At the r2SCAN level, Cu₃Pt₂Ca (P6/mmm, #191) shows a bulk modulus B0 of 135 GPa.